When an O atom (of a hydroxyl; neighbours Zn at 1.97 Å (which has 4 O), In at 2.12 Å (6 O); H at 0.971 Å; 0.97 Å from the defect) at interstitial H (charge +1; as a hydroxyl; nearest metals Zn at 2.4 Å, In at 2.7 Å, Zn at 2.9 Å, Ga at 3.0 Å and Zn at 3.0 Å) in a-InGaZnO₄ (cooling rate 3 K/ps) is calculated with DFT (r2SCAN) (remark: such values missed their lab check; a learned potential made the glass; includes a lasting rearrangement of the glass; the sign means little, as η is near 1), the ¹⁷O QCC (C_Q) is 6.64 MHz and the asymmetry parameter η of the electric field gradient tensor is 0.88.